DFT results

| formula | space group | case | method | remark | result |
|---|---|---|---|---|---|
| rhombohedral Ga2CaAs2O7 | R32, rhombohedral | - | r2SCAN+D3(BJ) | - | mean electronic relative permittivity 3.200; long-wavelength refractive index (mean over directions) 1.789 |
| trigonal BaSbAsO6 | P312, trigonal | neutral missing O atom (v_{O}), 27-atom cell, from the pure elements | HSE06 | doubtful: it includes the strain energy of another functional's geometry | formation energy 3.27 eV |
| orthorhombic Ru6TiSc5 | Cmmm, orthorhombic | neutral missing Ru atom (v_{Ru}) (next to 6 Ru, 6 Sc and 2 Ti), 36-atom cell | r²SCAN | - | density of states within about 0.4 eV of the Fermi level 0.707 states/eV per atom |
| tetragonal Al3Ni2Ru3Ti2 | P4mm, tetragonal | Pd-for-Ni substitution (Pd_{Ni}) (next to 4 Al, 4 Ni, 2 Ru and 4 Ti), 1 in 8 | HSE06 | - | density of states within about 0.4 eV of the Fermi level 0.211 states/eV per atom |
| Co5Ir4 | - | thin (110)-oriented layer, about 11 Å thick ({100} on the underlying cubic axes), with Rh for the outermost Co | PBEsol+DMFT | - | largest lasting moment of a d shell in the paramagnet 0.473 μB; largest instantaneous moment of a d shell 1.556 μB; mass enhancement of the quasiparticles 1.426 |
| Cr5Al | Cmmm | - | HSE06 | doubtful | calculated widest gap near the Fermi level 0.213 eV; calculated gap between filled and empty levels 0.213 eV; largest spin moment on one atom 3.198 μB |
| trigonal GaIn5P2As4 | P3m1, trigonal | neutral antisite As on the P sublattice (As_{P}) (next to 3 Ga and 1 In), 48-atom cell, from the pure elements | PBEsol | - | formation energy -0.11 eV |
| orthorhombic BiSn3Cu4 | Pmm2, orthorhombic | Pb-for-Bi substitution (Pb_{Bi}), 1 in 4 | r²SCAN | - | substitution energy -0.06 eV |
| TiIr4Al5 | P4/mmm | (110) surface, 8.3 Å film | PBEsol | - | density of states within about 0.2 eV of the Fermi level 0.511 states/eV per atom |
| monoclinic In6Mg6Sr | C2/m, monoclinic | neutral In self-interstitial (In_{i}), 26-atom cell, from the pure elements | r2SCAN+D3(BJ) | doubtful | formation energy 0.89 eV |
| Zr5Sn3N | P63/mcm | neutral Zr vacancy (8-fold site), 36-atom cell | HISS | - | density of states within about 0.4 eV of the Fermi level 0.432 states/eV per atom |
| hexagonal dizirconium silicide | P-62m, hexagonal | - | HSE06 | - | density of states within about 0.2 eV of the Fermi level 0.406 states/eV per atom |
| michenerite (BiPdTe) | - | - | r²SCAN | - | volume 25.4 Å³/atom |
| triclinic Ga3BNAs3 | P1, triclinic | neutral antisite Ga on the As sublattice (Ga_{As}) (next to 4 Ga), 32-atom cell, from the pure elements | LDA | doubtful: it includes the strain energy of another functional's geometry | formation energy 1.35 eV |
| monoclinic Sc2Y2As2BiSb | Pm, monoclinic | - | HSE06 | - | calculated band gap 0.00 eV |
| Bi2In3Ba2 | - | thin (100)-oriented layer, about 12 Å thick (on the ordered crystal's own axes) | HSE06 | - | calculated band gap 0.00 eV |
| trigonal RhKRb2Cl6 | P-3m1, trigonal | (10-10)-oriented surface, 12.1 Å film | sX-LDA | - | electron affinity 3.05 eV |
| orthorhombic GaZn2LaGe | Imm2, orthorhombic | - | PBEsol | - | volume 19.1 Å³/atom |
| monoclinic Ti3Nb2C5 | C2/m, monoclinic | (100)-oriented surface, 13.3 Å film | r²SCAN | - | calculated band gap 0.00 eV |
| tetragonal tribarium silicate | I4/mcm, tetragonal | Y-for-Ba substitution (Y_{Ba}) (10-fold site), 1 in 12 | r²SCAN | - | calculated widest gap near the Fermi level 4.101 eV; calculated gap between filled and empty levels 0.000 eV |
| rhombohedral In7AsSb6 | R3m, rhombohedral | neutral missing In atom (v_{In}) (site 7 of 7), 42-atom cell | HISS | - | density of states within about 0.4 eV of the Fermi level 0.186 states/eV per atom |
| monoclinic CaLi2I4 | C2/m, monoclinic | (110)-oriented surface, 13.0 Å film | TASK | - | electron affinity 1.52 eV |
| Ca3W2N6 | - | (101) film, about 8 Å thick (on the ordered crystal's own axes) | optB88-vdW | - | calculated smallest direct gap 0.992 eV |
| D03 GaFe3 | - | - | PBEsol+DMFT | - | largest lasting moment of a d shell in the paramagnet 2.270 μB; largest instantaneous moment of a d shell 2.571 μB |